crystal	symmetry	system	method	remark	result
Fe4Co3	R-3m	(10-11) surface, 10.1 Å film	BEEF-vdW	doubtful: it includes the strain energy of another functional's geometry	surface energy per unit area 2.66 J/m2
cubic nickel digermanide(111) slab	No. 225	13.1 Å film	r²SCAN	-	DOS within ~0.2 eV of EF 0.425 states/eV per atom
trigonal Eu2O2S	No. 164	neutral copper in an interstitial position, 30-atom cell, from the pure elements	PET-OMat-S (machine-learned potential)	-	energy of formation -0.08 eV
hexagonal CaY2Ag6(10-10) slab	No. 191	7.0 Å film	LDA	doubtful: it includes the strain energy of another functional's geometry	surface energy per unit area 1.38 J/m2
trigonal GeSeTe	No. 156	sheet, 1 layer	r2SCAN+rVV10	-	DOS within ~0.2 eV of EF 0.437 states/eV per atom
orthorhombic SrAu2SnS4(010) slab	No. 23	7.6 Å film	r²SCAN	-	ionization potential 5.97 eV
orthorhombic MgCdZnTe3(010) slab	No. 44	8.9 Å film	LDA	-	ionization potential 5.60 eV
orthorhombic MgVO3	No. 63	iridium substituting for vanadium, 1 in 6	PBEsol+DMFT	-	max. long-lived d moment (PM state) 1.016 μB; largest equal-time local magnetic moment of any d shell 1.599 μB
tetragonal Co5PdCu2O2	No. 139	-	PBEsol+SOC	-	net magnetization 0.64 μB/atom
C15 ScAl2	Fd-3m	-	WC	-	DOS within ~0.4 eV of EF 0.554 states/eV per atom
tetragonal Ti3IrRh2	No. 123	vanadium substituting for titanium (next to 8 Rh and 4 Ti), 1 in 12	PET-OMat-S (machine-learned potential)	-	substitution energy E_sub 1.00 eV
monoclinic ordered ScP0.25As0.25Sb0.5	No. 10	tellurium substituting for arsenic, 1 in 4	r²SCAN	-	substitution energy E_sub 0.37 eV
monoclinic Nb5V(110) slab	No. 12	12.2 Å film	GGA-PBEsol	-	DOS within ~0.2 eV of EF 1.323 states/eV per atom
Mg5YPt	Cmcm	Ni substituting for Pt, 1 in 6	GGA-PBEsol	-	substitution energy E_sub 1.85 eV
monoclinic Ta2W2C3Si	No. 12	-	LDA	-	DOS within ~0.2 eV of EF 0.391 states/eV per atom
monoclinic MnCo4Pd	No. 10	platinum substituting for palladium, 1 in 6	SevenNet-0 (machine-learned potential)	-	substitution energy E_sub -0.42 eV